Calculated properties

Within r2SCAN+rVV10, the (111) surface plane of rock-salt SbTb (terminated by a half layer of Tb, with Sb beneath) is found to have a surface energy of 1.6 J/m². The (001) surface of KNaPrNbO5 (P4/nmm) (ending in half a plane of K over O) was studied in DFT-r2SCAN, where its surface energy equals 0.6 J/m². The (100) surface of Y2Fe2Si2C (C2/m) (ending in half a plane of C over Y) was studied in DFT-r2SCAN, where its surface energy equals 2.1 J/m². The (010) surface plane of C2CoLa (Cc) (C-terminated, with LaCoC beneath) was studied in DFT-r2SCAN, where its surface energy equals 1.4 J/m².